HSE06 ΔSCF on r2SCAN+rVV10 geometries predicts that a Si atom (bonded to N and 3 C; one of 2 alike) of intact adsorbed SiMe3(NHSiMe3) on HfO₂(-111) (monoclinic, hydroxylated, 2.3 terminal OH nm⁻² + 2.3 bridging OH nm⁻²) (θ = 0.76 nm⁻²) (remark: its lab check passed, but had no case like this) has a Si 2p3/2 BE (vs. E_vac of the adsorbate-free surface, one-point calibration to experiment) of 105.88 eV.
RPBE ΔSCF on r2SCAN+rVV10 geometries predicts that a surface Si atom (bonded to 4 Ni and Si, and to Si of the adsorbate; 0.2 Å above the adsorbate-free surface's top heavy atom; one of 2 alike) beside reacted SiF2 (split into FSi (on Ni and Si) and F (on Si)) on bare NiSi (010) substrate (Pnma axes, b < a, c) (θ = 0.89 nm⁻²) (remark: its lab check passed, but had no case like this; the thin slab distorts; the surface is metastable, as it has a lower form; other products may be lower) has a Si 2p3/2 core-level binding energy relative to EF (calibrated against one experimental peak) of 99.06 eV and a Si 2p3/2 core-level shift with respect to the substrate line of -0.61 eV.
PBEsol ΔSCF on r2SCAN+rVV10 geometries gives a surface Si atom (bonded to H and 3 Si; 0.5 Å below the adsorbate-free surface's top heavy atom) beside intact adsorbed SiH3(NiPr2) on p(2×2) asymmetric-dimer reconstruction of clean Si(100) (θ = 0.85 nm⁻²) (remark: its lab check passed, but had no case like this; at best metastable, as a reacted form is lower) a Si 2p3/2 BE (vs. E_vac of the adsorbate-free surface, one-point calibration to experiment) of 104.85 eV and a Si 2p3/2 core-level shift with respect to the substrate line of 0.51 eV.
r2SCAN ΔSCF on r2SCAN+rVV10 geometries gives a Si atom (in C6H15NSi; bonded to H and N, and to N and 3 Ta of the surface) of reacted SiH3(NiPr2) (split into C6H16NSi (on N and Ta) and H (on Ta)) on bare cubic TaN(100), distorted (coverage 0.65 per nm²) (remark: its lab check passed, but had no case like this; the thin slab distorts; the surface is metastable, as it has a lower form; the slab is probably too thin, so it may be 0.4 eV off; other products may be lower) a Si 2p3/2 core-level binding energy relative to EF (calibrated against one experimental peak) of 100.65 eV.
r2SCAN ΔSCF on r2SCAN+rVV10 geometries predicts that a surface Si atom (bonded to 3 Co and 3 Si, and to Ta of the adsorbate; level with the adsorbate-free surface's top heavy atom) beside intact adsorbed TaCl5 on bare CoSi₂(111) slab whose topmost trilayer is Si–Co–Si (θ = 0.91 nm⁻²) (remark: its lab check passed, but had no case like this; at best metastable, as a reacted form is lower) has a Si 2p3/2 core-level binding energy relative to EF (calibrated against one experimental peak) of 98.64 eV, a Si 2p3/2 core-level shift with respect to the substrate line of -0.75 eV, a Si 2p3/2 initial-state shift vs. the substrate line of -0.42 eV and a relaxation contribution to the Si 2p3/2 chemical shift with respect to the substrate peak of -0.33 eV.
PBEsol ΔSCF on r2SCAN+rVV10 geometries predicts that a Si atom (in SiH3; bonded to 3 H, and to N of the surface) of the adsorbed product of the step N-H* + Si2H6 → N-SiH3* + SiH4 on β-Si₃N₄(0001) (6.0 NH₂/nm², 6.0 NH/nm²) (θ = 0.67 nm⁻²) (remark: its lab check passed, but had no case like this; the product may have lower forms) has a Si 2p3/2 BE (vs. E_vac of the adsorbate-free surface, one-point calibration to experiment) of 105.11 eV and a Si 2p3/2 core-level shift with respect to the substrate line of 0.56 eV.
PBEsol ΔSCF on r2SCAN+rVV10 geometries gives a surface Si atom (bonded to 3 O, and to N of the adsorbate; 1.3 Å below the adsorbate-free surface's top heavy atom; one of 3 alike) beside reacted Hf(NEtMe)4 (split into C6H16HfN2 (on O and Si) and 2 × C3H8N (on Si)) on dehydrated a-SiO₂ surface carrying free OH groups (1.4 per nm²) alongside strained, exposed Si atoms (θ = 0.69 nm⁻²) (remark: its lab check passed, but had no case like this; one small patch, and a learned potential made the glass; the surface is metastable, as it has a lower form; other products may be lower) a Si 2p3/2 BE (vs. E_vac of the adsorbate-free surface, one-point calibration to experiment) of 107.50 eV and a Si 2p3/2 core-level shift with respect to the substrate line of -1.07 eV.
r2SCAN ΔSCF on r2SCAN+rVV10 geometries predicts that a surface Si atom (bonded to 2 Si and 4 Ti, and to Co of the adsorbate; level with the adsorbate-free surface's top heavy atom; one of 2 alike) beside intact adsorbed CoCp2 on bare C54-TiSi2(001) (coverage 0.64 per nm²) (remark: its lab check passed, but had no case like this; the thin slab distorts; the surface is metastable, as it has a lower form; partly dissociated, with a bond stretched by over 18%) has a Si 2p3/2 core-level binding energy relative to EF (calibrated against one experimental peak) of 99.06 eV, a Si 2p3/2 core-level shift with respect to the substrate line of 0.08 eV, a Si 2p3/2 initial-state shift vs. the substrate line of 0.10 eV and a relaxation contribution to the Si 2p3/2 chemical shift with respect to the substrate peak of -0.02 eV.
RPBE ΔSCF on r2SCAN+rVV10 geometries predicts that a Si atom (bonded to 2 H, and to 2 Cu of the surface) of intact adsorbed SiH2I2 on bare Cu(111) (coverage 1.14 per nm²) (remark: its lab check passed, but had no case like this; partly dissociated, with a bond stretched by over 18%; at best metastable, as a reacted form is lower) has a Si 2p3/2 core-level binding energy relative to EF (calibrated against one experimental peak) of 100.19 eV.
PBEsol ΔSCF on r2SCAN+rVV10 geometries predicts that a Si atom (bonded to 4 F, and to O of the surface) of intact adsorbed SiF4 on clean (0001) face of Al₂O₃ in the alpha phase (θ = 0.73 nm⁻²) (remark: its lab check passed, but had no case like this; partly dissociated, with a bond stretched by over 18%; a bond of the surface opens) has a Si 2p3/2 BE (vs. E_vac of the adsorbate-free surface, one-point calibration to experiment) of 109.63 eV.
PBEsol ΔSCF on r2SCAN+rVV10 geometries gives a Si atom (in SiH2; bonded to 2 H, and to 2 Ru of the surface) of reacted SiH4 (split into SiH2 (on Ru) and 2 × H (on Ru)) on bare RuAl(110) (coverage 1.00 per nm²) (remark: its lab check passed, but had no case like this; other products may be lower) a Si 2p3/2 core-level binding energy relative to EF (calibrated against one experimental peak) of 98.86 eV.
r2SCAN ΔSCF on r2SCAN+rVV10 geometries predicts that a Si atom (bonded to 2 N and 2 C) of intact adsorbed SiMe2(NMe2)2 on clean Rh(111) (θ = 1.01 nm⁻²) (remark: its lab check passed, but had no case like this; the hole is probably overscreened in this small cell) has a Si 2p3/2 core-level binding energy relative to EF (calibrated against one experimental peak) of 101.88 eV.
HSE06 ΔSCF on r2SCAN+rVV10 geometries gives a surface Si atom (bonded to H, Si and Ge, and to Cl of the adsorbate; level with the adsorbate-free surface's top heavy atom) beside reacted Cl2 (split into Cl (on Ge) and Cl (on Si)) on Si0.5Ge0.5(100)-(2×1), with one H on each dimer atom (coverage 0.82 per nm²) (remark: one random arrangement of the alloy; other products may be lower) a Si 2p3/2 BE (vs. E_vac of the adsorbate-free surface, one-point calibration to experiment) of 104.96 eV and a Si 2p3/2 core-level shift with respect to the substrate line of 0.95 eV.
PBEsol ΔSCF on r2SCAN+rVV10 geometries gives a Si atom (bonded to N and 3 C) of intact adsorbed SiMe3(NMe2) on clean Ir(111) (θ = 0.98 nm⁻²) (remark: its lab check passed, but had no case like this) a Si 2p3/2 core-level binding energy relative to EF (calibrated against one experimental peak) of 100.70 eV.
PBEsol ΔSCF on r2SCAN+rVV10 geometries predicts that a Si atom (in SiH3; bonded to 3 H, and to 3 Mo of the surface) of the adsorbed product of the step SiH3(NiPr2) → SiH3* + NiPr2* on bare Mo(110) (coverage 0.89 per nm²) (remark: its lab check passed, but had no case like this; the product may have lower forms) has a Si 2p3/2 core-level binding energy relative to EF (calibrated against one experimental peak) of 99.80 eV.
r2SCAN ΔSCF on r2SCAN+rVV10 geometries predicts that a Si atom (bonded to C and 3 Cl, and to N of the surface) of intact adsorbed Si(nPr)Cl3 on clean (100) surface of TiN (θ = 0.86 nm⁻²) (remark: its lab check passed, but had no case like this; at best metastable, as a reacted form is lower; a bond of the surface opens) has a Si 2p3/2 core-level binding energy relative to EF (calibrated against one experimental peak) of 102.51 eV.
PBEsol ΔSCF on r2SCAN+rVV10 geometries predicts that a Si atom (bonded to 4 F, and to 2 O of the surface) of intact adsorbed SiF4 on bare a-InGaZnO₄ (θ = 0.86 nm⁻²) (remark: its lab check passed, but had no case like this; one small patch, and a learned potential made the glass) has a Si 2p3/2 BE (vs. E_vac of the adsorbate-free surface, one-point calibration to experiment) of 108.93 eV.